{"formula": "InAl2P3 (indium aluminum phosphide)", "sg": "Pmn21", "xc": "PBEsol", "volume per atom [Å³ per atom]": 22}
{"formula": "Y2Sc2O (yttrium scandium oxide)", "sg": "P4/mmm", "xc": "r2SCAN", "volume per atom [Å³ per atom]": 22}
{"formula": "In2CuAsSe2", "sg": "I-4m2", "case": "-3% biaxial strain parallel to (001)", "xc": "PBEsol+SOC", "volume per atom [Å³ per atom]": 25}
{"formula": "NaCl-type MgSe", "case": "uniaxial strain ε = -0.75% along [111]", "xc": "PET-MAD-S 1.6 (machine-learned potential)", "volume per atom [Å³ per atom]": 20}